Simulation summary

With r2SCAN+rVV10, we obtain for Ga2Se5 (space group C2/m) a magnetic moment of 0.0 μB/atom. Calculations on Ni3Al2Te2 (space group R-3m, No. 166) with GGA-PBEsol yield a magnetic moment of 0.0 μB/atom. With r2SCAN+rVV10, we obtain for Ge3SeS2 (space group Pnma, No. 62) a magnetic moment of 0.0 μB/atom. Calculations on Tl2Ge5S6 (space group P21, No. 4) with vdW-DF3-opt2 yield a magnetic moment of 0.0 μB/atom. Calculations on MgNiPt4Zn4 (space group P-1, No. 2) with r2SCAN meta-GGA yield a magnetic moment of 0.0 μB/atom. With DFT-LDA, we obtain for Y2C (space group R-3m, No. 166) a magnetic moment of 0.0 μB/atom. With r2SCAN meta-GGA, we obtain for Hf4Ta2InPbB8 (space group P3m1, No. 156) a magnetic moment of 0.0 μB/atom. Calculations on Mn11RhSe12 (space group C2/m) with r2SCAN meta-GGA yield a magnetic moment of 0.2 μB/atom. Calculations on SmBr3 (space group Cmcm, No. 63) with r2SCAN+rVV10 (remark: 4f moments left out) yield a magnetic moment of 0.0 μB/atom. Calculations on Hf9AlSi4 (space group Fmmm, No. 69) with r2SCAN meta-GGA yield a magnetic moment of 0.0 μB/atom. Calculations on NaSrWReO8 (space group I-4, No. 82) with HSE06 hybrid DFT yield a magnetic moment of 0.0 μB/atom. With HSE06 hybrid DFT, we obtain for LaTh2GeSi4 (space group Amm2, No. 38) a magnetic moment of 0.0 μB/atom. With rev-vdW-DF2, we obtain for TiTaSe4 (space group P2/m, No. 10) a magnetic moment of 0.0 μB/atom. With HSE06 hybrid DFT, we obtain for GaNbO4 (space group C2/m, No. 12) a magnetic moment of 0.0 μB/atom. With r2SCAN+rVV10, we obtain for Cs2YBiS4 (space group P2/c, No. 13) a magnetic moment of 0.0 μB/atom. With r2SCAN meta-GGA, we obtain for Cu2CdO4 (space group I41/amd, No. 141) a magnetic moment of 0.0 μB/atom. With r2SCAN meta-GGA, we obtain for Sc11Ti13N22 (space group C2/m, No. 12) a magnetic moment of 0.0 μB/atom. Calculations on ZrTe2 (space group P-31c, No. 163) with r2SCAN+D4 yield a magnetic moment of 0.0 μB/atom. Calculations on Pb2ZrTcO6 (space group P21/c, No. 14) with r2SCAN meta-GGA yield a magnetic moment of 0.0 μB/atom. Calculations on Ba4Sr3O2(O2)5 (space group I4/mmm, No. 139) with HSE06 hybrid DFT yield a magnetic moment of 0.0 μB/atom. Calculations on KY3Hf4Sb2Te2O24 (space group P-3, No. 147) with r2SCAN meta-GGA yield a magnetic moment of 0.0 μB/atom. Calculations on MgZr4O9 (space group I-4, No. 82) with r2SCAN meta-GGA yield a magnetic moment of 0.0 μB/atom. Calculations on CaTe2O7 (space group P212121) with r2SCAN meta-GGA yield a magnetic moment of 0.0 μB/atom. Calculations on MgCdGe2N4 (space group Pc, No. 7) with r2SCAN+rVV10 yield a magnetic moment of 0.0 μB/atom. With r2SCAN meta-GGA, we obtain for Th3Mn (space group Cmcm) a magnetic moment of 0.0 μB/atom. Calculations on KTlBr4 (space group I4mm, No. 107) with r2SCAN+rVV10 yield a magnetic moment of 0.0 μB/atom. With HSE06 hybrid DFT, we obtain for BaTi6O12 (space group I4/m, No. 87) (remark: the magnetic order is undecided) a magnetic moment of 0.1 μB/atom. Calculations on K15N16O16BrF32 (space group P1) with r2SCANh yield a magnetic moment of 0.0 μB/atom. With r2SCAN+rVV10, we obtain for InAlOTe2 (space group Cm, No. 8) a magnetic moment of 0.0 μB/atom. With HSE06 hybrid DFT, we obtain for MgBeF4 (space group I-4, No. 82) a magnetic moment of 0.0 μB/atom. Calculations on Pd5BiS2 (space group I4/mmm, No. 139) with r2SCAN+rVV10 yield a magnetic moment of 0.0 μB/atom. With r2SCANh, we obtain for BaLu2Hf4S12 (space group C2/m) a magnetic moment of 0.0 μB/atom.